Calculated properties

| crystal | space group | method | result |
|---|---|---|---|
| orthorhombic Zn(H₂PO₂)₂ | Pmma, no. 51 | r2SCAN+rVV10 | mh* along c 1.6 mₑ; hole effective mass along the a axis 2.7 mₑ; hole effective mass along [010] 5.5 mₑ |
| monoclinic Rb₂K₂PuO₆ | C2/m, no. 12 | DFT (r2SCAN) | hole effective mass at 12° from the c* axis 5.8 mₑ; hole effective mass along [010] 7.4 mₑ; hole mass 12° off the a-axis 18 mₑ |
| NiF3 | C2 | r2SCAN+U | hole effective mass at 25° from the c* axis 1.3 mₑ; hole effective mass at 14° from [10−1] 3.3 mₑ; hole effective mass along [010] 13 mₑ |
| triclinic C₁₃H₁₀BrF₃N₂O₂ | P-1, no. 2 | r2SCAN+rVV10 | mh* (5° from b) 2.1 mₑ; hole effective mass at 6 degrees from the direction perpendicular to the bc plane 20 mₑ; effective mass of holes at 3° to the c-axis 42 mₑ |
| monoclinic CaWF₅ | P2₁/c, no. 14 | r2SCAN+U | hole effective mass along [010] 28 mₑ |
| monoclinic C₁₅H₁₀CsNO₅ | P2₁, no. 4 | r2SCAN+rVV10 | hole effective mass along [010] 5.9 mₑ; effective mass of holes at 6° to the c-axis 20 mₑ |
| monoclinic CsRbCu₂ZrSe₄ | P2, no. 3 | r2SCAN+rVV10 | mh* (⊥ ab plane) 1.1 mₑ; hole effective mass along the a axis 4.1 mₑ; hole effective mass along [010] 11 mₑ |
| monoclinic SrVN₂ | P2₁/c, no. 14 | DFT (r2SCAN) | hole effective mass along [010] 1.9 mₑ; hole mass 18° off the a-axis 6.0 mₑ; hole effective mass at 18° from the c* axis 6.8 mₑ |
| monoclinic Ag₃ZrF₇ | Cm, no. 8 | DFT (r2SCAN) | hole mass 4° off the a-axis 4.4 mₑ |
| triclinic C₁₄H₈F₁₆I₂N₂ | P-1, no. 2 | r2SCAN+rVV10 | hole mass 3° off the a-axis 27 mₑ |
| orthorhombic TlCuInF₆ | Imma, no. 74 | DFT (r2SCAN) | mh* along c 2.0 mₑ; hole effective mass along [010] 3.7 mₑ |
| monoclinic KCo₅S₈ | C2/m, no. 12 | DFT (r2SCAN) | hole effective mass at 9° from [10−1] 0.68 mₑ; hole effective mass along [010] 2.6 mₑ; hole effective mass at 31° from [101] 8.2 mₑ |
| monoclinic KNaCd₃O₄ | Cm, no. 8 | DFT (r2SCAN) | hole effective mass along [010] 0.89 mₑ; hole effective mass at 21° from [101] 12 mₑ; hole effective mass at 3° from [10−1] 18 mₑ |
| monoclinic LiCrAmF₆ | P2₁/c, no. 14 | r2SCAN+U | hole effective mass along the a axis 33 mₑ; hole effective mass along [010] 49 mₑ |
| tetragonal Ba₂PaSe₂S₂ | I4/mmm, no. 139 | r2SCAN+rVV10 | hole effective mass mh* in the (001) plane 0.22 mₑ |
| triclinic C₁₆H₂₀Br₄CdN₆O₈ | P-1, no. 2 | r2SCAN+rVV10 | mh* (5° from b) 2.3 mₑ; hole effective mass at 19° from [1−11] 6.2 mₑ; hole effective mass at 9° from [10−1] 31 mₑ |
| monoclinic C₁₂H₇Cl₂NO₆ | Pc, no. 7 | r2SCAN+rVV10 | hole effective mass along [010] 1.5 mₑ; mh* along c 2.2 mₑ |
| orthorhombic BaCaSi | Pnma, no. 62 | DFT (r2SCAN) | hole effective mass along [010] 0.55 mₑ; hole effective mass along the a axis 1.2 mₑ; mh* along c 2.8 mₑ |
| LiTlTe2 | I-42d | r2SCAN+rVV10 | hole effective mass mh* in the (001) plane 0.68 mₑ; mh* along c 0.70 mₑ |
| monoclinic C₁₁H₁₅N₅O₆ | P2₁, no. 4 | r2SCAN+rVV10 | hole effective mass along the a axis 4.6 mₑ; hole effective mass along [010] 12 mₑ |
| triclinic Ti₂ON₂ | P1, no. 1 | DFT (r2SCAN) | hole effective mass at 10° from [011] 0.75 mₑ; hole effective mass at 15° from [101] 2.1 mₑ; hole effective mass at 11° from [110] 3.9 mₑ |
| triclinic KSbSeS | P-1, no. 2 | r2SCAN+rVV10 | hole mass 15° off the a-axis 0.60 mₑ; mh* (18° from b) 1.3 mₑ; hole effective mass at 19° from the c* axis 2.2 mₑ |
| Na2Mg2O3 | P21/c | DFT (r2SCAN) | hole mass 7° off the a-axis 1.9 mₑ; hole effective mass along [010] 5.5 mₑ; hole effective mass at 7° from the c* axis 11 mₑ |
| α-NaFeO2-type KBiS₂ | - | r2SCAN+rVV10 | hole effective mass mh* in the (001) plane 1.2 mₑ; mh* along c 16 mₑ |